DFT results

Crystal & Case & Method & Remark & ¹⁷O quadrupole coupling constant (C_Q) [MHz] & η$_{Q}$ \\
\hline
low-density amorphous InGaZnO$_{4}$ (4.75 g/cm³) & O atom (bonded to 2 In, 1 Ga and 1 Zn; 3.80 Å from the defect) at an O vacancy holding two H (charge +2; as one H on metal and a hydroxyl; the missing O was bonded to 2 In, 1 Ga and 1 Zn; nearest metals Ga at 1.9 Å, In at 2.2 Å, In at 2.6 Å, Zn at 2.6 Å and Zn at 3.5 Å) & r²SCAN & such values missed their lab check; a learned potential made the glass & 4.17 & 0.81 \\